First-principles data

| formula | system | theory | remark | Arrhenius activation energy of the reaction from the adsorbed state (250 °C) [eV] | log10 of the rate constant of the reaction from the adsorbed state in s⁻¹ (250 °C) | log10 of the reverse rate constant in s⁻¹ (250 °C) | Arrhenius activation energy of desorption of the gaseous product (250 °C) [eV] | log10 of the rate constant of desorption of the gaseous product in s⁻¹ (250 °C) | log10 of the reaction probability per collision (250 °C) |
|---|---|---|---|---|---|---|---|---|---|
| amorphous SiO2 with 4.1 OH/nm² | reaction O-H* + AlMe3 → O-AlMe2* + CH4 (AlMe3 = trimethylaluminium) at a full inhibitor layer of acetic acid (bound by AcOH + OH* → C2H3O2* + H2O; 3.4 per nm²), 1.45 nm² slab cell, gas phase at 10 Pa | transition-state theory on ωB97M-V//r²SCAN+rVV10 | not checked against measurements; one patch of a glass that a learned potential made; the slab has a lower form; with estimated vibrations | 1.18 | 1.8 | -14.2 | 0.08 | 12.1 | -5.5 |